Computed values

Substitutional tin on the selenium site in orthorhombic Sb<sub>2</sub>Se<sub>3</sub> (on the 4c site with 3 Sb neighbours at a mean 2.87 Å) was studied in HSE06, where its d<sub>NN</sub>(Sn–Se) at q = +4 equals 2.66 Å, its Sn displacement from the ideal lattice site, charge state +4 equals 1.59 Å, its d<sub>NN</sub>(Sn–Se) at q = 0 equals 2.78 Å, its Sn displacement from the ideal lattice site, charge state 0 equals 0.70 Å, its d<sub>NN</sub>(Sn–Sb) at q = -2 equals 2.86 Å and its Sn displacement from the ideal lattice site, charge state -2 equals 0.26 Å.